First-principles data

[r2SCAN] a-InGaZnO4 model prepared by cooling at 270 K/ps, O atom (bonded to 1 Ga and 2 Zn; to 2 Ga and 2 Zn without the defect; 3.41 Å from the defect) at an O vacancy holding two H (charge +2; as one H on metal and a hydroxyl; the missing O was bonded to 1 In, 1 Ga and 2 Zn; nearest metals Ga at 1.8 Å, In at 2.1 Å, Zn at 2.4 Å, Zn at 2.5 Å and In at 3.5 Å) (remark: not checked against measurements; a learned potential made the glass; without the cell's charged background, about 0.2 eV higher per unit of positive charge; with the core hole its sign may differ): ΔE_B(O 1s, initial state) with respect to the pristine-film O average = 0.24 eV, defect-induced initial-state shift in the O 1s binding energy of the same atom = -0.20 eV